{"formula": "ML SnSe2/ML In2S3 vdW heterostructure (In2S3 in the polar α-In2Se3 phase)", "case": "1×1/1×1 stack, matching strain applied to the polar layer, its 6-fold side facing SnSe2 and its polarization P pointing away", "xc": "HSE06 on r2SCAN+rVV10 geometries", "remark": "not checked against measurements", "SnSe2 VB edge position relative to E_vac below the polar layer [eV]": -4.855, "conduction band offset ΔEc (SnSe2 minus polar layer) [eV]": 0.466, "conduction-band minimum (CBM) energy of SnSe2, with the vacuum level below the polar layer set to zero [eV]": -3.368}